Simulation summary

Task: estimate the PBEsol result for a neutral hafnium vacancy (site 1 of 2) in ordered Sn$_{0.5}$Si$_{0.5}$HfO$_4$ (space group Imm2) (vs. pure elements, 24 atoms/cell) (remark: doubtful).
Answer: formation energy E$_f$ 16.57 eV